Calculated properties

LaO$_6$SbTi (P312, trigonal), window: 600 1400 by r2SCAN meta-GGA -> dominant Raman peak position (600–1400 cm⁻¹ window) 680 cm^-1, absolute Raman efficiency of the dominant line in the 600–1400 cm⁻¹ window 302.9 10⁻⁹ per cm and steradian, total Raman scattering efficiency in the 600–1400 cm⁻¹ range (excluding LO modes) 438.0 10⁻⁹ per cm and steradian, integrated intensity of the strongest Raman peak between 600 and 1400 cm⁻¹ relative to the whole spectrum 40 %, maximum zone-center phonon frequency without the nonanalytic correction 680 cm^-1
Ba2PbHfO6 (R-3), window: 600 1400 by DFT (PBEsol) -> dominant Raman peak position (600–1400 cm⁻¹ window) 728 cm^-1, absolute Raman efficiency of the dominant line in the 600–1400 cm⁻¹ window 1676.7 10⁻⁹ per cm and steradian, total Raman scattering efficiency in the 600–1400 cm⁻¹ range (excluding LO modes) 1676.7 10⁻⁹ per cm and steradian, integrated intensity of the strongest Raman peak between 600 and 1400 cm⁻¹ relative to the whole spectrum 71 %, maximum zone-center phonon frequency without the nonanalytic correction 728 cm^-1